First-principles data

| formula | symmetry | case | theory | remark | result |
|---|---|---|---|---|---|
| CaTl2I4 | C2/m | - | HSEsol | - | me* 0.41 m₀ |
| CsSrCO3F | P-6m2 | -3% biaxial strain in the (11-20) plane | PBEsol | - | calculated smallest direct gap 4.494 eV |
| trigonal GeBi2Sb2S7 | P3m1 | - | SCAN | - | calculated band gap 0.71 eV |
| orthorhombic NiRuCu3 | Imm2 | +3.38% shear deformation between [010] and [100] | SCAN+rVV10 | - | calculated band gap 0.00 eV |
| hexagonal Zr3IrCoNiAl3 | P-6 | (0001) in-plane biaxial strain of +3.6% | LAK | - | calculated band gap 0.00 eV |
| trigonal MoPtSe2Te2 | P-3m1 | - | HSE12 | - | calculated band gap 0.00 eV |
| VAu | P4/mmm | - | TM | doubtful: it includes the strain energy of another functional's geometry | formation energy 0.03 eV atom⁻¹ |
| Al5PAs2Sb2 | I-4m2 | on the lattice of Ga5PAs2Sb2 | PBEsol | - | me* 0.19 m₀ |
| monoclinic YCuSnS3 | P21/m | - | DD-PBE0+SOC | - | calculated band gap 2.02 eV |
| rhombohedral FeNiF6 | R-3 | - | AM05 | doubtful: it includes the strain energy of another functional's geometry | formation energy -1.84 eV atom⁻¹ |
| hexagonal ReFeGe | P63/mmc | - | r2SCAN+SOC | - | magnetization M 0.98 Bohr magnetons per atom |
| Ti2RuNi2Ga5 | P4/mmm | - | r²SCAN | - | electronic DOS in a window of about ±0.2 eV centered on the Fermi energy 0.477 states/eV per atom |
| monoclinic Sr2RuCuZn6 | C2/m | (001) in-plane biaxial strain of +2% | PET-OMat-S (machine-learned potential) | - | strain energy Es 2.913 meV per atom; direction-averaged in-plane stress σip (positive for tension) 1.087 GPa |
| tetragonal PbGeS2 | P4/mmm | - | PET-OMat-S (machine-learned potential) | - | volume 24.0 Å³/atom |
| Hf3Ta2N5 | C2/m | +3.6% biaxial strain in the (001) plane, other dimensions held | r²SCAN | - | electronic DOS in a window of about ±0.2 eV centered on the Fermi energy 0.298 states/eV per atom; strain energy Es 55.88 meV per atom; direction-averaged in-plane stress σip (positive for tension) 20.23 GPa |
| monoclinic BaMg2Si2O7 | C2/c | (001) in-plane biaxial strain of +4.5% | HSE06 | doubtful | calculated band gap 6.00 eV |
| tetragonal CrRhPd6 | P4/mmm | (110) in-plane biaxial strain of -1% | PBEsol | doubtful | volume 14.1 Å³/atom |
| monoclinic Ti2Nb4Mo8AlAg | C2/m | +1.6% [100] uniaxial strain | HSE06 | - | calculated band gap 0.00 eV |
| cubic Mn3Ir | Pm-3m | - | LDA | - | magnetization M 0.00 Bohr magnetons per atom |
| trigonal ReMo3S2Se4Te2 | P3m1 | - | rev-vdW-DF2 | - | density ρ 7.452 g/cm^3; nearest-neighbor distance averaged over all atoms 2.559 Å; unit cell dimension a 3.290 Å; c-axis lattice parameter 26.36 Å; ⟨d⟩ from the Re site to its 6 NNs 2.722 Å |
| B2NAs | Cm | - | r²SCAN | - | electronic DOS in a window of about ±0.4 eV centered on the Fermi energy 0.139 states/eV per atom |
| tetragonal Pu2Rh2In | P4/mbm | +2.4% [100] uniaxial strain | HISS | - | calculated band gap 0.00 eV |
| MnFePt3Ni3 | C2/m | - | PBEsol+DMFT | - | largest paramagnetic-state d-shell local moment at long times 3.743 μB; maximum instantaneous local moment of a d shell 3.877 μB |
| triclinic TeBr | P-1 | with the lattice vectors of TeI | r2SCAN+SOC | - | harmonic mean of the directional hole effective masses 2.466 m₀ |